## CoAl (space group Pm-3m), free-standing 0.45 nm diameter [100] nanowire, 4 atoms per repeat, as Al2Co2
GGA-PBEsol results
remark: this method missed its lab check on elements' work functions
work function Φ: 3.97 eV

## silicon-doped rocksalt GaN, dopant site fraction 6.25%, compensating cation-vacancy site fraction 2.08%, cell and ions relaxed to zero stress, single Ga44Si3N48 SQS cell
r²SCAN+rVV10 results
ECN of Ga: 5.9
mean bond length around Ga: 2.096 Å
ECN of Si: 5.9
mean bond length around Si: 1.942 Å
ECN of N: 5.7
mean bond length around N: 2.082 Å